Simulation summary

Within DFT (LDA), PtPd₃Te₅Se₃ [P1] (remark: doubtful: it includes the strain energy of another functional's geometry) is found to have a ΔE_mix vs. C2/m PtPd₃Te₈ and C2/m PtPd₃Se₈ of 5.487 meV per atom.